LDA predicts that a (100) slab of Ti₂GeSi₃ in C2, No. 5 (4.2 Å film) has a work function of 4.5 eV.
LDA gives Ta₃NbC₄ in Pm3̄m, No. 221 a V/N of 11 Å^3/atom.
optB88-vdW gives a (100) slab of La₃Sc in Imm2, No. 44 (3.6 Å film) (remark: doubtful: it includes the strain energy of another functional's geometry) a surface formation energy of 0.9 J/m^2.
PBEsol gives RuPt in P4/mmm, No. 123 a V/N of 14 Å^3/atom.